Simulation summary

[r2SCAN+rVV10] BaCl8NbTl2 (P2/m): modulus of the Nb atomic spin moment with SO coupling = 0.62 Bohr magnetons
[r²SCAN] Ga4Mn2Ti (I4/mmm): maximum ρλ over the transport axes = 17.5 ×10⁻¹⁶ Ω m², spin polarization P of the electric current = 39 %